## Sn(NMe2)4 adsorbed on α-cristobalite SiO2(101) with 4.9 single silanols per nm², molecularly adsorbed at 0.61 per nm²
r²SCAN+rVV10 results
energy cost of deforming the surface to its adsorbed geometry: 0.52 eV
adsorbate deformation energy: 0.32 eV
interaction energy of the deformed adsorbate and surface: -2.19 eV
nonlocal dispersion component of E_ads: -0.57 eV